Calculated properties

second intermediate in the aqueous cleavage of the Si-Ge bond of SiH3-GeH3 (a cluster model of SiGe) by F⁻ with NH4⁺, 3 further explicit waters, etchant at 1 mol/L, its parts already together, associative path; at this point: with the bond broken and a new group on the center
functional: ωB97M-V/SMD//B3LYP-D4
Si-Ge Wiberg bond order (bond to the leaving group): 0.07
intrinsic atomic orbital charge on the central Si: 1.01 e
intrinsic atomic orbital charge on the leaving Ge: -0.32 e
Si-F Wiberg bond order (new bond): 0.54

first transition state in the aqueous oxidation of the Si-Ge bond of SiH2(OH)-GeH3 (a cluster model of SiGe) by H2O2 with HCl, 3 further explicit waters, etchant at 1 mol/L, its parts already together, multistep oxidation; at this point: Si-O forms and 2 H transfers
functional: ωB97M-V/SMD//B3LYP-D4
Si-Ge Wiberg bond order (bond to the leaving group): 0.97
intrinsic atomic orbital charge on the central Si: 0.84 e
intrinsic atomic orbital charge on the leaving Ge: 0.19 e
Si-O Wiberg bond order (forming bond): 0.22